Within HSE06 with spin-orbit coupling, AsGa3Se2Te (Cm, no. 8) is found to have a HSE06 Rashba fraction of the VBM spin texture of 36 %.
STeTl (P1, no. 1) was studied in HSE06 with spin-orbit coupling, where its HSE06 Rashba fraction of the VBM spin texture equals 46 %.
lanthanum tungsten nitride (LaWN3) (R3m, no. 160) was studied in HSE06 with spin-orbit coupling, where its HSE06 Rashba fraction of the VBM spin texture equals 0.00 %.